First-principles data

According to optB88-vdW//rev-vdW-DF2, CH3CH(O)CH2NCH2 adsorbed on Ni-terminated δ-Ni2Si(100) (axes b < a < c) (remark: the same calculation in rev-vdW-DF2 missed its lab check) has a formation energy w.r.t. CH4(g) + NH3(g) + H2O(g) + H2(g) of 2.76 eV.